RuCo$_4$NiAl$_2$ in R-3m, #166 by r2SCAN meta-GGA (remark: doubtful) → spin polarisation near the Fermi level 36.14 %
FeZn6 in Fm-3m, spins ferromagnetic by MS2 (remark: doubtful) → spin polarisation near the Fermi level 17.30 %
FeRh$_4$In$_5$ in P4/mmm, #123, with the lattice vectors of FeCo$_4$In$_5$ by DFT (PBEsol) (remark: doubtful) → spin polarisation near the Fermi level -12.23 %
V3Cr2C2N3 in R3m by r2SCAN meta-GGA → spin polarisation near the Fermi level 44.82 %, max. atomic spin moment m$_s$ 2.847 Bohr magnetons
Rh$_5$Ni$_4$ in C2/m, #12 by DFT (PBEsol) (remark: doubtful) → spin polarisation near the Fermi level -2.82 %
TaRuPt$_4$ in F-43m, #216 by HISS → spin polarisation near the Fermi level -28.77 %, max. atomic spin moment m$_s$ 2.261 Bohr magnetons
GdAu$_6$Si$_2$ in P4/mmm, #123 by DFT (PBEsol) → spin polarisation near the Fermi level -11.43 %, max. atomic spin moment m$_s$ 6.934 Bohr magnetons
Sc$_3$CoPt$_2$ in P4/mmm, #123, biaxially strained by -1.5% in the (001) plane by SCAN (remark: doubtful) → spin polarisation near the Fermi level 23.88 %, max. atomic spin moment m$_s$ 1.403 Bohr magnetons
Nb$_2$Ru$_7$Co$_3$ in Pm, #6 by HSE06 hybrid DFT (remark: doubtful: the cells may be in different spin or electronic states, so their differences needn't come from the stated change) → spin polarisation near the Fermi level -4.86 %, max. atomic spin moment m$_s$ 2.254 Bohr magnetons
Ta$_2$Co$_7$ in C2/m, #12 by r2SCAN meta-GGA → spin polarisation near the Fermi level -42.37 %, max. atomic spin moment m$_s$ 1.724 Bohr magnetons
YRu3AlSb in P-6m2 by MGGAC → spin polarisation near the Fermi level -25.64 %, max. atomic spin moment m$_s$ 0.571 Bohr magnetons
Mn$_3$FeCo$_{12}$ in Im-3m, #229, with the lattice vectors of Mn$_3$FeIr$_{12}$ by DFT (PBEsol) → spin polarisation near the Fermi level -69.09 %